Calculated properties

According to DFT (PBEsol), Na4Br3Cl (Amm2) (remark: doubtful: the cell and its end members may not have kept one structure) has a mixing enthalpy with respect to P42/mnm NaBr and P42/mnm NaCl of 1.831 meV atom⁻¹.

According to DFT (PBEsol), CsRbPdCl4 (Pmmm) has a lowest optical phonon frequency at Γ (imaginary shown as negative) of 55.59 1/cm, an average high-frequency dielectric constant of 2.724 and a zero-frequency electronic refractive index (directional average) of 1.651.

At the DFT-LDA level, BaAs3 (C2/m) (+1.6% biaxial strain in the (001) plane, other dimensions held) shows an electronic DOS in a window of about ±0.2 eV centered on the Fermi energy of 0.119 states/eV per atom.

At the hybrid DFT (HSE06) level, CaLuZn (No. 107) shows a calculated energy band gap of 0.00 eV.

According to DFT (r2SCAN), MgBiS2Br (No. 12) has a cell length a of 12.76 angstrom, a unit cell dimension b of 3.929 angstrom, a length of lattice vector c of 9.614 angstrom, a theoretical density of 5.203 g/cm3, an average nearest-neighbor distance of 2.596 angstrom and an angle between the a and c axes of the conventional cell of 91.40 °.

At the DFT (r2SCAN) level, Pd5In (No. 155) (on the lattice of Ag5In) shows an electrical resistivity at 300 K of 15.7 μΩ-cm.

According to DFT (r2SCAN), GaSc3AlN5 (P1) has a volume per atom of 12.9 Å3/atom.

According to DFT (r2SCAN), Ga2Al5P7 (No. 160) has a calculated minimum direct band gap of 2.395 eV.

At the M11 level, ordered Ba0.5Ca0.5Te (No. 123) (on the lattice of SrCaTe2) shows a calculated minimum direct band gap of 6.420 eV.

According to DFT (PBEsol), In7As2Sb5 (No. 160) has an incompressibility of 45 GPa.

At the PET-OMAD-S+D3(BJ) (machine-learned potential) level, Sn3S5Se (No. 157) shows a volume per atom of 21.5 Å3/atom.

According to DFT (r2SCAN), ordered AlP0.5As0.25Sb0.25 (No. 160) (-1.5% biaxial strain in the (0001) plane) has a lowest optical phonon frequency at Γ (imaginary shown as negative) of 53.81 1/cm, a lattice thermal conductivity at room temperature, averaged over x, y and z of 31.78 W/(m K), a 300 K lattice thermal conductivity (LTC) transverse to the c axis of 40.16 W/(m K) and an isotropic average of the lattice thermal conductivity tensor at room temperature in the absence of isotopic disorder of 32.05 W/(m K).

According to r²SCAN+D3(BJ), Cs2NaScH6 (No. 225) has a volume per atom of 17.8 Å3/atom.

At the DFT (r2SCAN) level, HfNb3CN3 (P3m1) shows a volume per atom of 11.0 Å3/atom.

According to SCAN, ordered MgS0.5Se0.25Te0.25 (No. 38) has a calculated energy band gap of 2.19 eV.

According to DFT (PBEsol), MgZn6In (No. 187) (on the lattice of MgCu6In) has an electrical resistivity at 300 K of 7.5 μΩ-cm.